First-principles data

We ran rev-vdW-DF2//r2SCAN+rVV10 on the reaction O-H* + Si(OEt)4 → O-Si(OEt)3* + EtOH (first ligand exchange) on α-cristobalite SiO2(101) terminated by 4.9 non-geminal single silanol groups per nm² (in-plane supercell area 1.63 nm²) (remark: r2SCAN+rVV10 missed its lab check on barriers) and found that its Ea (relative to the adsorbed state) is 1.25 eV, its ETS relative to separated reactants is 0.06 eV and its reverse barrier from the adsorbed products is 1.36 eV.

When the etch step F2(g) → F (on its neighbour Si and a further Si) + F (on the site's own Si), with the surface's Si-Si parted (the first reaction of F2 near the Si-Si back bond of (*Si)3SiH) on H-terminated Si(111) with one H per top-layer Si atom (1.15 nm² slab cell) is calculated with r2SCAN+rVV10 (remark: this method missed its lab check on barriers; another bond may react more easily; no saddle was found), the activation energy from the initial state is 0.00 eV.